Compound & System & Theory & Remark & Result \\
\hline
atomic N adsorbed on Si-terminated TaSi2(10-12) precovered with 7.9 Si per nm² & 1.53 nm² cell & rev-vdW-DF2 & this method missed its lab check on clean surfaces; the surface itself rearranges & formation energy w.r.t. NH$_3$(g) + H$_2$(g) -0.17 eV; adsorption energy difference from the bare surface (positive if weaker) 0.37 eV \\
CHCF$_2$/Ir(100) & - & rev-vdW-DF2 & this method missed its lab check & E$_{form}$ (ref. CH$_4$(g), HF(g), H$_2$(g)) 2.50 eV \\
atomic O adsorbed on Ni-terminated δ-Ni$_2$Si(100) (axes b < a < c) precovered with 13.4 Si per nm² & 1.05 nm² cell & optB88-vdW//rev-vdW-DF2 & the same calculation in rev-vdW-DF2 missed its lab check on clean surfaces & formation energy w.r.t. H$_2$O(g) + H$_2$(g) -1.70 eV; adsorption energy difference from the bare surface (positive if weaker) -1.34 eV \\
SiH$_3$SiHSiH$_3$ adsorbate on the silicon-terminated (110) face of Mo$_3$Si already covered by 8.9 additional silicon atoms per square nanometer & 1.35 nm² cell & rev-vdW-DF2 & this method missed its lab check on clean surfaces & formation energy w.r.t. SiH$_4$(g) + H$_2$(g) -1.00 eV \\
Cl interstitial in amorphous Ga-Zn-O (Ga:Zn = 2:1) & at a site where it rests at charge -1 as a chloride ion, with Cl bonded to Ga at 2.21 Å, Fermi level at the conduction band minimum, against ½Cl2 & DD-PBE0 & a learned potential made the glass; not checked against measurements; one site in one model & energy required to form the defect in charge state -1 -2.45 eV \\
gallium substituting for silicon near the interface of amorphous SiO$_2$ on amorphous InGaZnO$_4$, model 2 & 1.6 Å into the amorphous SiO2 from interface 1, at a site bonded to 4 O, Fermi level at the VBM of amorphous InGaZnO4, against α-Ga and Si & r²SCAN & one site in one model; not checked against measurements & formation energy of the -1 charge state 5.36 eV \\
NH$_2$NH adsorbed on NH-precovered Ru(10$\bar{1}$5) with 8.9 NH per nm² & 1.35 nm² cell & RPBE//rev-vdW-DF2 & the same calculation in rev-vdW-DF2 missed its lab check on clean surfaces & formation energy w.r.t. NH$_3$(g) + H$_2$(g) 2.62 eV; adsorption energy difference from the bare surface (positive if weaker) 1.67 eV \\
CH3CH2CH2 adsorbed on Rh(100) & - & RPBE//rev-vdW-DF2 & the same calculation in rev-vdW-DF2 missed its lab check & formation energy w.r.t. CH$_4$(g) + H$_2$(g) 2.51 eV \\
self-trapped holes (a peroxide at charge +2) in amorphous In-Zn oxide (In:Zn = 5:1) & on atoms within a few Å of an O site at the top of the valence band, originally bonded to In at 2.16 Å, In at 2.16 Å, In at 2.25 Å, In at 2.49 Å, Fermi level at the conduction band minimum, against the perfect film & HISS & a learned potential made the glass; not checked against measurements, and a related check on crystals missed; a single hole may be bound too weakly; one site in one model & energy required to form the defect in charge state +1 1.79 eV \\
cyclo[CH$_2$CHCHCHCHCHCHCH] adsorbate on the Al/Cu-terminated (001) surface of CuAl in its η2 phase (axis setting b < c < a) & - & RPBE//rev-vdW-DF2 & the same calculation in rev-vdW-DF2 missed its lab check & formation energy w.r.t. CH$_4$(g) + H$_2$(g) 10.35 eV \\
H interstitial near the interfaces of a ZrO$_2$/SiO$_2$/Si(001) gate stack & 2.1 Å into the amorphous SiO2 from interface 2, the first interface of SiO2 with ZrO2, bonded to 1 O at charge +1, bonded to 1 Zr at charge -1, Fermi level at the VBM of Si, against H2 molecules & HSE & one site in one model; not checked against measurements & formation energy of the +1 charge state -0.28 eV; formation energy of the 0 charge state 2.37 eV; formation energy of the -1 charge state 0.77 eV \\
CH$_2$CH$_2$I adsorbed on I-precovered Mo(110) with 5.3 I atoms per nm² & 1.12 nm² cell & optB88-vdW//rev-vdW-DF2 & the same calculation in rev-vdW-DF2 missed its lab check on clean surfaces; the layer rearranges into a higher form than its reference, and a lower one may exist & E$_{form}$ (ref. CH$_4$(g), HI(g), H$_2$(g)) 1.46 eV \\
Hf(HN(CH3)2)(N(CH3)2)(NH2) adsorbed on Hf/N-terminated HfN(100) & - & rev-vdW-DF2 & this method missed its lab check & formation energy (reference phases: Hf(s), CH$_4$(g), NH$_3$(g), H$_2$(g)) 0.25 eV \\
C vacancy near the interface of SiO$_2$ on the polar faces of 4H-SiC (model 3) & 3.2 Å into the 4H-SiC from interface 2, the C face, (000-1), of 4H-SiC against SiO2, at a site bonded to 4 Si, Fermi level at the VBM of 4H-SiC, against graphite & HSE & one site in one model; a nearby site is lower; a lower state of another sort isn't counted; not checked against measurements & formation energy of the +1 charge state 3.15 eV \\
atomic H adsorbed on Al/Ni-terminated NiAl(110) precovered with 1.2 iPr-amd per nm² & 1.64 nm² cell, iPr-amd: N,N'-diisopropylacetamidinate & RPBE//rev-vdW-DF2 & the same calculation in rev-vdW-DF2 missed its lab check on clean surfaces & formation energy relative to H$_2$(g) -0.19 eV \\
Cl interstitial in amorphous In-Ga-O (In:Ga = 1:2) & mean over sites, Fermi level at the conduction band minimum, against ½Cl2 & HISS & a learned potential made the glass; not checked against measurements & energy required to form the defect in charge state -1 -1.09 eV \\
SiH$_3$SiHSiH$_3$ adsorbate on the Si termination of TiSi$_2$(111) (C54 structure) with an existing fluorine adlayer of 15.4 atoms nm⁻² & 1.36 nm² cell & rev-vdW-DF2 & this method missed its lab check on clean surfaces; the surface itself rearranges; the layer rearranges into a lower form than its reference; the layer has a lower arrangement that the search missed; may include a further rebuilding of the surface & formation energy w.r.t. SiH$_4$(g) + H$_2$(g) 0.29 eV; adsorption energy difference from the bare surface (positive if weaker) 1.02 eV \\
CHC(C)N on Co/Si-terminated CoSi$_2$(110) & - & rev-vdW-DF2 & this method missed its lab check & E$_{form}$ (ref. CH$_4$(g), NH$_3$(g), H$_2$(g)) 4.01 eV \\
fluorine incorporated in place of oxygen in an amorphous In-Zn-O network (In-to-Zn ratio of 1 to 2) & at an O site originally bonded to Zn at 1.96 Å, Zn at 2.03 Å, In at 2.06 Å, In at 2.46 Å, Fermi level at the conduction band minimum, against ½F2 and ½O2 & HSE & a learned potential made the glass; not checked against measurements; one site in one model & energy required to form the defect in charge state +1 -1.85 eV \\
atomic Al adsorbed on Al/Ir-terminated IrAl(110) precovered with 3.9 Al per nm² & 1.02 nm² cell & r2SCAN+rVV10//rev-vdW-DF2 & the same calculation in rev-vdW-DF2 missed its lab check on clean surfaces & formation energy, Al(s) reference -0.29 eV; adsorption energy difference from the bare surface (positive if weaker) 0.62 eV \\
interstitial O in the HfO$_2$/Ge(001) interface region & 5.9 Å into the amorphous HfO2 from interface 1, the upper (001) face of Ge against HfO2, bonded to 3 Hf + 1 O at charge 0, bonded to 3 Hf at charge -2, Fermi level at the VBM of Ge, against O2 molecules & HSE & one site in one model; includes a wider rearrangement of the stack; the defect moves or rebonds away from this site; its depth differs with its charge; not checked against measurements & formation energy of the -2 charge state 0.72 eV \\
In_Al near the a-Al$_2$O$_3$/a-InGa$_3$Zn$_2$O$_8$ interface & 0.1 Å into the amorphous InGa3Zn2O8 from interface 1, at a site bonded to 5 O, Fermi level at the VBM of amorphous InGa3Zn2O8, against tetragonal In and fcc Al & HISS & one site in one model; a hybrid's energy for a metal is a doubtful reference; not checked against measurements & formation energy of the 0 charge state 4.99 eV \\